Calculations on NbTaLi<sub>2</sub>As<sub>2</sub>Cl<sub>2</sub> in P-6m2, hexagonal with PET-MAD-S 1.6 (machine-learned potential) (remark: doubtful: it includes the strain energy of another functional's geometry) yield a formation energy of -0.66 eV/atom.